Computed values

Calculations on Al2PAs (Cm) (+0.5% uniaxial strain along [100]) with PBEsol yield an energy relative to the unstrained cell of 0.214 meV/atom and a uniaxial stress, positive in tension of 0.649 GPa. Calculations on NaBa4Bi3O (I4/mcm, #140) (uniaxial strain ε = +1% along [001]) with MACE-MPA-0 (machine-learned potential) yield an energy relative to the unstrained cell of 0.405 meV/atom and a uniaxial stress, positive in tension of 0.359 GPa. With r²SCAN, we obtain for TaN (I41md, #109) (biaxial ε∥ = -1.5%, (110) plane) an energy relative to the unstrained cell of 12.43 meV/atom and a mean in-plane stress, positive in tension of -12.68 GPa. Calculations on wurtzite GaAs (biaxial ε∥ = +1%, (10-10) plane) with GFN1-xTB (tight binding) yield an energy relative to the unstrained cell of 1.675 meV/atom and a mean in-plane stress, positive in tension of 1.104 GPa.